Calculated properties

gaseous Ru(PF3)3 by PBE0-D3(BJ) (remark: a ground state's spin is unsure) => shortest Ru-P distance (centre to ligand) 2.097 Å, longest Ru-P distance (centre to ligand) 2.191 Å, intrinsic atomic orbital charge on the central Ru -0.34 e, Bader charge on the central Ru -0.03 e